Relaxed structures from a DFT study of an O vacancy near the interface of orthorhombic Hf0.5Zr0.5O2(100) on amorphous Al2O3

They can include metastable forms and reference structures, such as a clean host or a free molecule. Learned potentials proposed many of the starting structures, and made any amorphous part.

A reaction's end (Al54HHf25O180Zr25, charge +1), relaxed in r2SCAN:
285
Lattice="11.3069 0 0 0.0483 11.343 0 0 0 24.4208" pbc="T T T"
O 6.197 1.591 0.097
O 7.109 3.966 0.072
O 3.618 8.187 0.106
O 7.513 8.713 0.122
O 4.49 10.769 0.086
O 1.401 3.413 0.165
O 4.69 4.483 0.218
O 8.625 6.127 0.159
O 10.076 10.091 0.375
O 8.937 2.17 0.452
O 11.13 6.459 0.51
O 1.811 10.994 0.518
Zr 6.417 11.098 0.949
Zr 1.91 1.652 1.141
Zr 4.14 6.392 1.053
Zr 8.863 4.263 1.155
Zr 11.095 8.332 1.235
Hf 1.078 5.071 1.415
Hf 9.865 0.627 1.545
Hf 5.539 3.042 1.46
Hf 7.541 7.22 1.506
Hf 3.248 9.737 1.457
O 3.787 1.818 1.801
O 8.168 10.951 1.962
O 10.654 4.026 2.055
O 1.546 8.601 2.061
O 5.926 6.166 2.229
O 9.44 7.927 2.418
O 0.408 1.141 2.495
O 2.794 5.642 2.525
O 5.083 10.217 2.468
O 7.309 3.413 2.569
O 6.065 1.216 2.7
O 3.862 8.002 2.724
O 1.631 3.399 2.78
O 8.369 5.676 2.79
O 10.572 10.278 2.846
O 0.369 6.405 3.094
O 7.09 8.544 3.104
O 2.639 10.943 3.116
O 9.385 1.771 3.203
O 4.872 3.935 3.218
Zr 4.345 0.648 3.719
Zr 8.801 9.667 3.706
Zr 11.145 2.898 3.78
Zr 2.11 7.435 3.785
Zr 6.586 5.134 3.866
Hf 7.551 1.851 4.074
Hf 3.067 4.091 4.111
Hf 9.877 6.38 4.073
Hf 5.321 8.661 4.084
Hf 0.799 10.904 4.091
O 3.161 2.025 4.62
O 0.931 8.865 4.637
O 7.708 11.123 4.62
O 9.995 4.345 4.653
O 5.431 6.621 4.693
O 0.138 1.285 5.131
O 2.403 5.83 5.13
O 9.207 8.105 5.093
O 4.679 10.397 5.121
O 6.931 3.539 5.196
O 5.792 1.312 5.363
O 1.3 3.559 5.404
O 8.087 5.842 5.375
O 3.544 8.136 5.372
O 10.353 10.381 5.422
O 8.836 2.028 5.826
O 4.336 4.295 5.841
O 11.117 6.571 5.814
O 6.614 8.856 5.803
O 2.074 11.085 5.832
Zr 1.943 1.794 6.401
Zr 8.744 4.095 6.411
Zr 4.22 6.373 6.403
Zr 11.001 8.642 6.396
Zr 6.501 10.911 6.382
Hf 9.976 0.623 6.719
Hf 5.492 2.882 6.74
Hf 0.959 5.151 6.721
Hf 7.761 7.43 6.708
Hf 3.253 9.704 6.733
O 6.079 6.258 7.245
O 3.782 1.713 7.284
O 10.579 3.986 7.301
O 1.532 8.583 7.287
O 8.314 10.822 7.3
O 0.45 1.117 7.748
O 2.727 5.662 7.718
O 7.26 3.417 7.778
O 9.52 7.961 7.772
O 5.045 10.205 7.799
O 6.144 1.161 8.024
O 1.608 3.394 8.049
O 8.455 5.678 7.983
O 3.897 7.96 7.991
O 10.647 10.21 8.027
O 9.394 1.771 8.487
O 4.891 3.977 8.49
O 0.37 6.294 8.458
O 7.159 8.513 8.455
O 2.677 10.809 8.496
Zr 4.379 0.596 9.031
Zr 6.613 5.17 9.008
Zr 2.117 7.395 9.003
Zr 11.107 2.872 9.051
Zr 8.835 9.73 9.073
Hf 9.877 6.415 9.344
Hf 0.817 10.835 9.293
Hf 7.593 1.873 9.407
Hf 3.087 4.022 9.358
Hf 5.371 8.593 9.389
O 5.352 6.547 9.817
O 3.172 1.977 9.914
O 0.919 8.819 9.912
O 7.686 11.191 9.944
O 10.07 4.388 10.001
O 2.425 5.742 10.247
O 0.173 1.199 10.329
O 6.99 3.596 10.383
O 9.288 8.132 10.437
O 8.047 5.9 10.52
O 4.715 10.347 10.506
O 10.299 10.449 10.627
O 5.715 1.372 10.705
O 1.298 3.491 10.724
O 3.508 8.078 10.659
O 6.755 8.908 11
O 8.886 2.046 11.162
O 4.346 4.241 11.227
O 11.095 6.63 11.212
O 2.089 10.919 11.194
Zr 1.896 1.57 11.53
Zr 8.64 4.175 11.635
Zr 4.084 6.282 11.626
Zr 11.067 8.78 11.645
Zr 6.481 10.899 11.668
Hf 0.784 5.065 11.897
Hf 7.855 7.423 11.921
Hf 10.045 0.657 12.142
Hf 3.381 9.558 12.106
Hf 5.356 2.772 12.22
O 5.906 6.818 12.332
O 8.414 10.749 12.618
O 10.455 4.12 12.683
O 2.341 5.931 12.739
O 3.442 1.984 12.752
O 1.496 8.553 12.805
O 0.415 1.659 12.937
O 7.114 3.44 13.015
O 8.346 5.744 13.053
O 11.102 10.39 13.13
O 6.116 0.947 13.203
O 9.693 8.204 13.226
O 5.193 9.815 13.191
O 3.817 7.71 13.415
O 7.348 8.3 13.771
O 9.457 1.968 13.916
O 1.38 3.882 13.939
Al 5.608 7.815 13.864
Al 8.584 9.569 13.911
O 2.87 10.47 13.897
Al 10.995 2.98 13.974
Al 2.134 7.159 14.056
Al 2.893 2.878 14.197
O 4.42 3.787 14.152
Al 1.207 9.939 14.195
Al 7.969 2.748 14.372
O 0.32 6.386 14.494
Al 7.67 5.687 14.654
Al 6.423 0.356 14.822
O 5.949 6.082 14.799
Al 10.383 7.597 14.821
Al 4.224 9.975 14.994
Al 4.486 5.165 15.206
O 7.829 10.543 15.218
O 1.65 8.424 15.292
O 8.185 4.181 15.427
Al 0.977 4.973 15.42
O 2.781 5.825 15.364
O 7.045 1.822 15.492
O 2.307 2.027 15.517
O 5.264 8.517 15.481
O 10.829 3.864 15.635
O 8.854 6.795 15.589
O 0.746 10.915 15.657
O 5.104 11.329 15.802
H 8.393 7.626 15.867
Al 1.613 0.858 16.517
Al 11 9.787 16.537
O 3.267 9.954 16.528
Al 9.408 3.929 16.73
Al 8.216 10.286 16.929
O 4.46 4.888 16.96
Al 6.054 8.112 17.004
Al 2.252 8.651 16.966
Al 7.341 1.965 17.197
O 1.18 5.261 17.237
O 7.867 8.566 17.223
O 9.088 2.277 17.336
O 9.828 10.798 17.402
Al 2.942 5.676 17.484
O 6.65 6.456 17.488
Al 4.351 11.029 17.488
O 7.29 0.258 17.716
O 2.791 0.65 17.848
O 0.439 1.349 17.769
O 3.15 7.394 17.777
O 0.758 9.145 17.834
O 6.46 3.212 17.882
Al 5.935 4.836 17.936
O 5.381 9.427 17.933
O 8.99 5.088 18.006
Al 8.489 6.878 17.976
Al 10.091 1.089 18.289
O 10.308 7.152 18.323
Al 0.234 5.866 18.618
O 5.07 0.306 19.006
Al 1.642 1.096 19.162
O 3.137 5.357 19.304
Al 0.066 8.352 19.331
Al 6.899 0.111 19.44
O 1.239 7.01 19.495
Al 5.019 9.237 19.623
O 1.701 2.857 19.729
O 5.875 4.927 19.7
O 10.227 2.137 19.793
O 10.878 4.744 19.801
O 7.974 6.832 19.767
Al 3.078 7.253 19.773
O 3.239 9.217 19.842
O 8.852 0.197 19.887
O 5.01 7.493 19.874
Al 9.089 5.107 20.031
O 0.531 11.185 19.973
Al 3.077 3.888 20.244
O 9.828 8.909 20.153
O 6.854 1.62 20.348
O 4.47 2.832 20.338
O 8.129 3.704 20.328
O 6.457 10.026 20.349
Al 4.429 1.079 20.444
Al 0.121 3.204 20.422
Al 6.287 6.45 20.381
O 2.754 0.557 20.505
Al 6.29 3.363 20.511
Al 8.632 1.988 20.627
Al 2.064 10.252 20.748
Al 10.267 10.594 20.664
O 0.83 8.95 20.983
Al 8.935 7.718 21.207
O 9.322 5.997 21.594
O 3.046 7.184 21.801
O 2.536 4.306 21.933
O 5.005 0.297 21.952
O 0.244 2.77 22.13
O 6.42 6.253 22.103
O 7.742 8.717 22.058
Al 6.33 10.31 22.105
O 6.264 3.5 22.309
O 8.766 2.051 22.389
O 0.475 6.356 22.44
Al 0.292 8.114 22.423
O 2.785 10.111 22.417
O 10.285 10.595 22.411
O 5.299 8.903 22.541
Al 2.139 5.909 22.642
Al 3.596 8.568 22.803
Al 1.819 2.994 22.923
O 9.879 8.004 22.899
Al 3.652 0.149 23.109
Al 6.585 7.793 23.13
Al 10.074 6.001 23.32
O 2.749 1.61 23.391
Al 7.346 2.472 23.441
Al 10.202 2.472 23.41
Al 6.055 4.968 23.42
Al 8.843 9.609 23.421
O 7.442 10.896 23.376
O 10.037 4.223 23.777
O 0.819 8.951 23.837
Al 0.251 10.693 23.824
O 11.145 1.112 24.242
O 5.922 6.695 24.348
O 2.417 5.844 24.373

A reaction's end (Al54HHf25O180Zr25, charge +1), relaxed in r2SCAN:
285
Lattice="11.3069 0 0 0.0483 11.343 0 0 0 24.4208" pbc="T T T"
O 7.116 3.961 0.029
O 6.213 1.59 0.078
O 1.392 3.414 0.148
O 3.626 8.183 0.108
O 7.499 8.722 0.134
O 4.492 10.777 0.093
O 4.697 4.479 0.213
O 8.623 6.133 0.152
O 10.086 10.091 0.38
O 8.988 2.181 0.475
O 11.135 6.454 0.506
O 1.817 10.991 0.525
Zr 6.436 11.084 0.923
Zr 4.145 6.384 1.045
Zr 1.914 1.656 1.126
Zr 8.869 4.261 1.131
Zr 11.103 8.325 1.219
Hf 5.547 3.035 1.444
Hf 1.078 5.07 1.402
Hf 9.877 0.626 1.536
Hf 7.548 7.22 1.503
Hf 3.256 9.733 1.456
O 3.792 1.819 1.798
O 8.176 10.954 1.965
O 10.654 4.037 2.06
O 1.551 8.593 2.059
O 5.929 6.173 2.231
O 9.447 7.924 2.412
O 0.417 1.139 2.489
O 2.797 5.637 2.517
O 5.095 10.208 2.467
O 7.313 3.41 2.551
O 6.071 1.214 2.694
O 3.868 7.995 2.729
O 1.636 3.395 2.773
O 8.373 5.672 2.794
O 10.584 10.272 2.85
O 0.376 6.398 3.099
O 7.101 8.538 3.114
O 2.649 10.934 3.123
O 9.394 1.762 3.213
O 4.88 3.935 3.212
Zr 4.354 0.641 3.709
Zr 8.812 9.661 3.7
Zr 11.148 2.894 3.771
Zr 2.115 7.426 3.781
Zr 6.594 5.125 3.857
Hf 7.557 1.842 4.062
Hf 3.074 4.083 4.101
Hf 9.884 6.368 4.069
Hf 5.329 8.654 4.079
Hf 0.807 10.898 4.086
O 3.17 2.018 4.62
O 0.943 8.86 4.643
O 7.714 11.115 4.624
O 10 4.335 4.661
O 5.451 6.612 4.704
O 0.147 1.277 5.13
O 2.416 5.819 5.128
O 9.216 8.093 5.09
O 4.689 10.389 5.121
O 6.939 3.528 5.189
O 5.798 1.305 5.369
O 1.307 3.552 5.406
O 8.098 5.829 5.399
O 3.555 8.124 5.377
O 10.356 10.372 5.422
O 8.841 2.021 5.833
O 4.344 4.284 5.845
O 11.129 6.561 5.817
O 6.621 8.847 5.817
O 2.084 11.078 5.838
Zr 1.954 1.786 6.396
Zr 8.747 4.077 6.415
Zr 4.232 6.36 6.402
Zr 11.005 8.628 6.391
Zr 6.507 10.903 6.378
Hf 9.987 0.614 6.712
Hf 5.498 2.875 6.74
Hf 0.964 5.141 6.721
Hf 7.758 7.417 6.716
Hf 3.26 9.693 6.726
O 3.789 1.711 7.296
O 10.58 3.98 7.309
O 6.082 6.245 7.269
O 1.541 8.566 7.289
O 8.32 10.822 7.31
O 0.457 1.107 7.745
O 2.73 5.655 7.724
O 7.262 3.403 7.783
O 9.522 7.942 7.768
O 5.048 10.198 7.8
O 6.149 1.148 8.041
O 8.438 5.669 8.041
O 3.911 7.947 7.996
O 10.662 10.195 8.018
O 1.612 3.386 8.058
O 9.401 1.752 8.499
O 4.898 3.974 8.506
O 0.368 6.276 8.475
O 7.168 8.518 8.473
O 2.688 10.794 8.5
Zr 4.382 0.589 9.043
Zr 6.619 5.146 9.042
Zr 2.122 7.384 8.997
Zr 11.112 2.855 9.053
Zr 8.854 9.719 9.056
Hf 0.829 10.823 9.289
Hf 7.598 1.848 9.409
Hf 3.088 4.005 9.365
Hf 9.878 6.379 9.364
Hf 5.375 8.604 9.376
O 5.396 6.557 9.842
O 3.17 1.964 9.928
O 0.916 8.8 9.909
O 10.047 4.345 10.001
O 7.712 11.169 9.987
O 0.184 1.183 10.324
O 2.43 5.731 10.261
O 7.02 3.569 10.392
O 9.279 8.108 10.421
O 4.747 10.342 10.509
O 3.527 8.073 10.645
O 10.29 10.433 10.615
O 5.731 1.357 10.727
O 1.305 3.475 10.748
O 8.071 5.864 10.664
O 6.739 8.893 11.05
O 8.885 2.023 11.195
O 4.377 4.241 11.224
O 11.096 6.585 11.225
O 2.104 10.907 11.182
Zr 1.875 1.549 11.547
Zr 4.132 6.285 11.614
Zr 11.039 8.743 11.619
Zr 8.675 4.123 11.679
Zr 6.523 10.896 11.725
Hf 0.846 5.065 11.914
Hf 7.833 7.471 11.963
Hf 3.415 9.563 12.077
Hf 9.995 0.585 12.15
Hf 5.37 2.772 12.213
O 5.957 6.742 12.391
O 3.467 1.947 12.721
O 10.503 4.091 12.669
O 8.45 10.659 12.728
O 2.438 5.845 12.761
O 1.495 8.456 12.758
O 0.368 1.585 12.969
O 7.121 3.515 13.022
O 11.134 10.331 13.082
O 6.201 1.007 13.224
O 9.656 8.136 13.154
O 5.163 9.932 13.206
O 8.57 5.809 13.331
O 3.84 7.72 13.363
O 9.42 1.97 13.948
Al 5.598 7.747 13.933
O 7.329 8.268 13.851
O 2.799 10.405 13.873
Al 10.983 2.953 13.975
O 1.415 3.767 14.012
Al 2.14 7.12 14.019
Al 1.181 9.742 14.095
Al 2.922 2.752 14.223
O 4.417 3.705 14.205
Al 8.66 9.487 14.154
O 0.3 6.248 14.295
Al 9.907 6.742 14.265
Al 7.894 2.719 14.393
Al 6.363 0.36 14.85
O 5.862 6.059 14.813
Al 7.596 5.706 14.874
Al 4.158 10.017 14.981
H 0.008 0.214 15.053
Al 4.422 5.113 15.217
O 2.744 5.827 15.339
O 1.618 8.382 15.268
O 7.678 10.54 15.269
O 2.369 1.73 15.423
Al 0.978 4.949 15.4
O 6.976 1.818 15.542
O 8.063 4.117 15.488
O 5.133 8.534 15.49
O 0.617 10.926 15.537
O 10.782 3.895 15.595
O 8.895 6.623 15.74
O 4.974 0.001 15.814
Al 10.749 9.705 16.474
O 3.01 10.19 16.511
Al 1.844 0.627 16.581
Al 9.371 3.97 16.705
Al 2.179 8.69 16.939
Al 8.173 10.307 16.95
O 4.4 4.872 16.973
Al 6.035 8.149 16.999
Al 7.342 1.987 17.232
O 1.161 5.267 17.211
O 9.106 2.297 17.294
O 7.769 8.638 17.338
O 6.615 6.447 17.377
O 9.792 10.876 17.432
Al 2.91 5.717 17.496
Al 4.374 11.064 17.529
O 0.551 1.235 17.702
Al 8.543 6.91 17.661
O 3.112 7.45 17.723
O 0.659 9.205 17.732
O 7.262 0.289 17.771
O 6.449 3.226 17.94
Al 5.91 4.858 17.918
O 5.225 9.44 17.871
O 2.938 0.793 17.966
O 8.985 5.102 17.993
Al 10.179 1.149 18.189
O 10.305 7.195 18.258
Al 0.199 5.901 18.582
O 5.076 0.196 19.108
Al 1.671 1.14 19.2
O 3.109 5.409 19.305
Al 11.339 8.391 19.281
O 1.222 7.063 19.433
Al 6.948 0.098 19.508
Al 4.991 9.325 19.601
O 10.23 2.129 19.726
O 1.672 2.9 19.711
O 5.845 4.978 19.677
O 7.965 6.839 19.704
O 10.852 4.779 19.772
Al 3.062 7.308 19.771
O 4.993 7.557 19.834
O 3.203 9.258 19.831
O 8.795 0.192 20.031
Al 9.034 5.172 19.953
O 0.541 11.218 19.99
O 9.822 8.937 20.136
Al 3.064 3.919 20.226
O 6.827 1.648 20.347
O 4.454 2.851 20.294
O 8.133 3.721 20.296
Al 6.285 6.51 20.335
Al 0.083 3.24 20.398
Al 6.285 3.397 20.442
O 6.489 9.976 20.351
Al 4.441 1.1 20.471
O 2.75 0.6 20.573
Al 8.625 2 20.612
Al 10.264 10.615 20.675
Al 2.046 10.281 20.769
O 0.818 8.966 20.965
Al 8.899 7.725 21.132
O 9.306 6.022 21.561
O 3.036 7.2 21.788
O 2.528 4.312 21.923
O 5.028 0.294 21.965
O 0.225 2.776 22.103
O 6.395 6.277 22.07
O 7.75 8.713 22.068
Al 6.35 10.287 22.1
O 6.23 3.526 22.26
O 8.752 2.081 22.384
O 0.469 6.366 22.422
Al 0.277 8.127 22.403
O 2.787 10.114 22.427
O 10.306 10.584 22.422
Al 2.131 5.918 22.63
O 5.3 8.905 22.556
Al 3.596 8.57 22.805
Al 1.805 2.99 22.902
O 9.878 8.003 22.912
Al 3.659 0.153 23.107
Al 6.585 7.787 23.123
Al 10.06 6.018 23.284
O 2.751 1.617 23.392
Al 7.29 2.493 23.367
Al 10.195 2.479 23.409
Al 6.05 4.981 23.388
Al 8.859 9.595 23.415
O 7.456 10.889 23.374
O 10.038 4.238 23.761
O 0.829 8.945 23.828
Al 0.263 10.689 23.823
O 11.161 1.111 24.226
O 5.929 6.681 24.337
O 2.421 5.845 24.36

A reaction's end (Al54HHf25O180Zr25, charge +1), relaxed in r2SCAN:
285
Lattice="11.3069 0 0 0.0483 11.343 0 0 0 24.4208" pbc="T T T"
O 7.11 3.964 0.044
O 6.202 1.591 0.086
O 3.619 8.185 0.104
O 7.505 8.712 0.119
O 4.489 10.773 0.087
O 1.397 3.411 0.17
O 4.692 4.48 0.216
O 8.62 6.129 0.158
O 10.075 10.094 0.374
O 8.972 2.178 0.479
O 11.129 6.459 0.516
O 1.811 10.989 0.522
Zr 6.425 11.089 0.931
Zr 4.14 6.387 1.046
Zr 1.911 1.647 1.138
Zr 8.864 4.26 1.143
Zr 11.095 8.334 1.223
Hf 1.073 5.071 1.413
Hf 9.869 0.624 1.539
Hf 5.54 3.039 1.452
Hf 7.543 7.22 1.501
Hf 3.25 9.732 1.453
O 3.789 1.818 1.803
O 8.169 10.949 1.964
O 10.649 4.035 2.066
O 1.546 8.592 2.061
O 5.927 6.167 2.227
O 9.441 7.923 2.415
O 0.409 1.137 2.494
O 2.795 5.638 2.523
O 5.088 10.21 2.465
O 7.308 3.411 2.559
O 6.067 1.213 2.697
O 3.865 7.996 2.727
O 1.629 3.394 2.784
O 8.367 5.674 2.797
O 10.579 10.267 2.848
O 0.373 6.394 3.109
O 7.094 8.539 3.11
O 2.642 10.937 3.119
O 9.388 1.76 3.214
O 4.875 3.934 3.218
Zr 4.349 0.641 3.712
Zr 8.806 9.659 3.701
Zr 11.143 2.893 3.777
Zr 2.112 7.426 3.783
Zr 6.589 5.127 3.861
Hf 7.553 1.844 4.067
Hf 3.068 4.085 4.107
Hf 9.879 6.369 4.074
Hf 5.324 8.654 4.08
Hf 0.802 10.897 4.088
O 3.166 2.019 4.622
O 0.939 8.858 4.646
O 7.711 11.114 4.624
O 9.994 4.336 4.663
O 5.441 6.613 4.701
O 0.143 1.277 5.132
O 2.41 5.822 5.134
O 9.211 8.095 5.095
O 4.685 10.388 5.119
O 6.934 3.53 5.194
O 5.795 1.304 5.367
O 1.302 3.554 5.41
O 8.093 5.83 5.4
O 3.55 8.124 5.378
O 10.356 10.371 5.425
O 8.837 2.021 5.834
O 4.339 4.286 5.846
O 11.12 6.561 5.826
O 6.617 8.845 5.814
O 2.08 11.078 5.836
Zr 1.948 1.786 6.398
Zr 8.745 4.08 6.418
Zr 4.227 6.36 6.405
Zr 11.001 8.63 6.396
Zr 6.506 10.901 6.379
Hf 9.982 0.614 6.715
Hf 5.495 2.874 6.739
Hf 0.96 5.142 6.725
Hf 7.758 7.419 6.72
Hf 3.254 9.694 6.728
O 3.785 1.709 7.29
O 10.579 3.982 7.308
O 6.081 6.246 7.266
O 1.534 8.568 7.295
O 8.319 10.816 7.307
O 0.454 1.105 7.747
O 2.728 5.654 7.728
O 7.261 3.404 7.784
O 9.522 7.944 7.777
O 5.043 10.197 7.796
O 6.147 1.147 8.032
O 8.44 5.673 8.04
O 3.903 7.947 7.997
O 10.655 10.197 8.029
O 1.61 3.385 8.055
O 9.399 1.755 8.493
O 4.895 3.974 8.5
O 0.368 6.277 8.487
O 7.166 8.518 8.47
O 2.682 10.793 8.502
Zr 4.379 0.588 9.035
Zr 6.614 5.145 9.036
Zr 2.121 7.388 9.006
Zr 11.113 2.856 9.053
Zr 8.851 9.716 9.067
Hf 0.824 10.821 9.297
Hf 7.597 1.847 9.403
Hf 3.085 4.014 9.36
Hf 9.88 6.384 9.372
Hf 5.367 8.604 9.376
O 5.39 6.556 9.836
O 3.172 1.968 9.919
O 0.917 8.797 9.923
O 10.05 4.351 9.996
O 7.702 11.168 9.966
O 0.183 1.187 10.325
O 2.426 5.735 10.262
O 7.001 3.562 10.393
O 9.282 8.111 10.438
O 4.733 10.344 10.499
O 8.065 5.851 10.645
O 10.312 10.43 10.64
O 5.717 1.359 10.718
O 1.305 3.481 10.739
O 3.529 8.077 10.661
O 6.731 8.888 11.03
O 8.889 2.022 11.176
O 4.361 4.24 11.217
O 2.091 10.911 11.195
O 11.081 6.595 11.272
Zr 1.891 1.56 11.536
Zr 4.12 6.288 11.615
Zr 8.676 4.107 11.663
Zr 11.073 8.757 11.659
Zr 6.493 10.905 11.701
Hf 0.85 5.059 11.934
Hf 7.821 7.455 11.924
Hf 3.4 9.573 12.109
Hf 10.023 0.598 12.165
Hf 5.378 2.784 12.207
O 5.953 6.723 12.379
O 3.472 1.942 12.74
O 10.484 4.089 12.665
O 2.425 5.914 12.747
O 8.427 10.671 12.661
O 1.518 8.525 12.782
O 0.397 1.592 12.951
O 7.122 3.529 13.019
O 6.234 1.011 13.212
O 9.669 8.162 13.207
O 5.186 9.94 13.188
O 11.081 10.331 13.161
O 8.565 5.811 13.308
O 3.855 7.739 13.413
O 7.33 8.278 13.786
O 9.419 1.968 13.893
O 1.407 3.82 13.888
Al 5.626 7.708 13.928
O 2.846 10.433 13.904
Al 10.99 2.933 13.953
Al 2.118 7.166 14.028
Al 8.61 9.503 14.007
O 4.431 3.761 14.142
Al 2.923 2.838 14.18
Al 9.916 6.694 14.215
Al 1.19 9.889 14.21
O 0.304 6.232 14.283
Al 7.908 2.713 14.367
Al 6.418 0.332 14.832
O 5.9 6.039 14.808
Al 7.627 5.683 14.878
Al 4.229 9.959 14.983
Al 4.436 5.13 15.209
O 7.819 10.537 15.245
O 2.745 5.815 15.327
O 1.544 8.38 15.288
Al 1.003 4.929 15.381
O 7.013 1.8 15.518
O 8.119 4.099 15.477
O 5.288 8.518 15.479
O 2.341 2.08 15.556
O 10.825 3.845 15.579
H 10.028 9.213 15.551
O 0.769 10.963 15.643
O 8.933 6.632 15.706
O 5.076 11.326 15.792
Al 1.637 0.896 16.526
O 3.248 9.922 16.502
Al 9.419 3.924 16.706
Al 11.038 9.991 16.653
Al 2.218 8.626 16.937
O 4.425 4.876 16.96
Al 6.127 8.14 16.998
Al 8.216 10.303 16.961
Al 7.334 1.985 17.209
O 1.167 5.237 17.205
O 9.086 2.29 17.342
O 7.874 8.619 17.293
O 6.68 6.429 17.371
Al 2.917 5.66 17.511
O 9.806 10.881 17.48
Al 4.338 10.996 17.483
Al 8.61 6.889 17.637
O 7.277 0.28 17.732
O 0.44 1.36 17.769
O 3.116 7.382 17.758
O 0.759 9.191 17.837
O 2.781 0.622 17.857
O 6.444 3.222 17.907
Al 5.929 4.856 17.912
O 5.359 9.422 17.914
O 9.058 5.088 17.976
Al 10.089 1.15 18.321
O 10.345 7.193 18.252
Al 0.209 5.873 18.578
O 5.054 0.286 19.009
Al 1.637 1.102 19.178
O 3.119 5.359 19.313
Al 0.058 8.351 19.318
Al 6.894 0.121 19.45
O 1.231 7.011 19.47
Al 5.018 9.244 19.607
O 1.685 2.865 19.735
O 5.849 4.955 19.671
O 7.99 6.813 19.707
O 10.219 2.167 19.813
O 10.87 4.777 19.795
Al 3.071 7.26 19.768
O 3.236 9.218 19.839
O 8.832 0.224 19.931
O 5.012 7.498 19.85
Al 9.055 5.16 19.965
O 0.522 11.197 19.978
O 9.832 8.92 20.142
Al 3.065 3.89 20.249
O 6.832 1.638 20.349
O 4.457 2.835 20.316
O 8.115 3.73 20.302
Al 6.316 6.47 20.343
O 6.455 10.026 20.345
Al 4.43 1.083 20.441
Al 0.109 3.247 20.432
O 2.75 0.562 20.515
Al 6.274 3.386 20.462
Al 8.613 2.018 20.633
Al 2.062 10.252 20.746
Al 10.254 10.605 20.663
O 0.833 8.947 20.973
Al 8.907 7.712 21.143
O 9.314 6.008 21.576
O 3.045 7.183 21.796
O 2.529 4.306 21.938
O 5.007 0.301 21.953
O 7.743 8.715 22.046
O 0.233 2.783 22.135
O 6.416 6.263 22.079
Al 6.33 10.306 22.098
O 6.232 3.519 22.276
O 8.744 2.075 22.398
O 0.469 6.361 22.439
Al 0.277 8.119 22.412
O 2.785 10.111 22.417
O 10.286 10.589 22.41
O 5.298 8.905 22.542
Al 2.132 5.914 22.639
Al 3.595 8.566 22.797
Al 1.81 2.994 22.926
O 9.872 8.003 22.907
Al 3.651 0.149 23.105
Al 6.585 7.789 23.114
Al 10.06 6.012 23.297
O 2.745 1.61 23.394
Al 7.293 2.491 23.391
Al 10.193 2.479 23.417
Al 6.05 4.98 23.398
Al 8.847 9.595 23.407
O 7.442 10.889 23.372
O 10.036 4.234 23.776
O 0.819 8.951 23.829
Al 0.25 10.692 23.817
O 11.15 1.109 24.232
O 5.92 6.689 24.334
O 2.415 5.842 24.37
